Within r²SCAN, an extra H₂O molecule, whole or dissociated into two OH groups, in amorphous Ga-Zn oxide (Ga:Zn = 1:2) (at a site beside a void where it rests at charge 0 as two hydroxyls, with O bonded to Ga at 1.98 Å, Zn at 2.06 Å, Zn at 2.11 Å, and O bonded to Zn at 2.03 Å, Zn at 2.08 Å, Zn at 2.09 Å) (remark: a learned potential made the glass; not checked against measurements, and a related check on crystals missed; one site in one model) is found to have an energy as two hydroxyls less that as the whole molecule of -0.51 eV.